LDA run on trigonal HfMoSe₄ (P3̄m1, #164) finished: density of states within about 0.4 eV of the Fermi level = 0.203 states/eV per atom
LAK run on rhombohedral ordered Li₃Cd₀.₅Zn₀.₅ (R3̄m, #166) finished: density of states within about 0.4 eV of the Fermi level = 0.384 states/eV per atom